1. Li2BeCl4 (space group Pmn21, no. 31): r2SCAN0 calculated band-gap energy 8.8 eV